Simulation summary

monoclinic Ce<sub>2</sub>ICl<sub>5</sub> in Pm, No. 6 | r2SCAN+U | sizes of spin moments (with spin-orbit coupling, Ce): 0.98 μB | net spin moment (with spin-orbit coupling): 1.98 μB per formula unit